First-principles data

PET-MAD-S 1.6 (machine-learned potential) predicts that TaIrSi (F-43m) has a longitudinal speed of sound in a polycrystal of 5.078 km/s, a transverse speed of sound in a polycrystal of 2.665 km/s and an elastic Debye temperature of 342.5 K. DFT-PBEsol predicts that Nb4Mo3Ru (Pmmm) has a formation energy of -0.2 eV per atom. DFT-HSE06 predicts that TiCoSi (#186) has a bulk modulus of 193 GPa. Measurements on BaSnO3 (Pm-3m) find a bulk modulus of 145.87 GPa (ceramic, 298 K, 95% dense, derived from measured E and G). DFT-PBEsol gives cubic BaSnO3 (#221) a bulk modulus of 151 GPa. DFT-HSE06 predicts that Zn2Ga2O5 (#160) ((10-10) in-plane biaxial strain of +3%) has a lowest optical phonon at the zone centre (negative if imaginary) of 57.32 cm⁻¹. PET-OMat-S (machine-learned potential) predicts that CuNiO2 (#12) ((001) in-plane biaxial strain of +0.5%) has a volume of 10 Å³ per atom. Experimentally, unstrained GeO2 (rutile, P42/mnm) has an optical gap of 5.35 eV (direct-allowed transition). DFT-r2SCAN gives GeO2 (#33) (-0.5% axial strain in the [100] direction) a calculated smallest direct gap of 4.514 eV. vdW-DF3-opt2 gives ZnGa (#166) a density of states within about 0.2 eV of the Fermi level of 0.310 states/eV per atom and a mean Fermi velocity of 13.69 10⁵ m/s.